Compound, Symmetry, System, Method, Quadrupole splitting (Au) [mm/s], Field gradient Vzz (Au) [×10²¹ V/m²], Field gradient's asymmetry (Au)
PtAuIn4, "P4/mmm, tetragonal", Au-197 Mossbauer data, DFT (r2SCAN), -0.14, -1.29, 0.00